Computed values

HfMoCu [P4/nmm]; r²SCAN; absorption of a small sphere in water (400 to 700 nm): 8.9 μm²/μm³; absorption of a small sphere in water (700 to 1350 nm): 4.8 μm²/μm³
YNi4CuSn2 [R-3m]; r²SCAN; absorption of a small sphere in water (400 to 700 nm): 26 μm²/μm³; absorption of a small sphere in water (700 to 1350 nm): 5.9 μm²/μm³